AgS$_2$ (space group P2/c), neutral S monovacancy (VS) (site 2 of 2), S-rich environment, 24 atoms per supercell by r2SCAN meta-GGA -> defect formation energy 1.24 eV
Ca$_3$SiO (space group Imma), Cr atom occupying a Ca lattice site (CrCa) (10-fold site), Cr doping level: 4.17% by SCAN+rVV10 -> calculated HOMO-LUMO gap 0.000 eV